According to PBE, TaVNb2O10 (space group Pm) has a ΔH_mix relative to TaNbO5 (Pmc21) and VNbO5 (Pmc21) of 3.774 meV per atom.